Computed values

With r²SCAN+rVV10, we obtain for the reaction C2H2(g) → C2H2* (addition to dangling bonds; one C atom bonds to each site) at the two atoms of one dimer (bare Si and bare Si) on (001)-oriented Si with an otherwise Cl-saturated 2×1 surface reconstruction (lateral cell size 2.36 nm²) a length of the new C-Si bond in the product (shorter of two) of 1.89 Å and a length of the new C-Si bond in the product (longer of two) of 1.89 Å.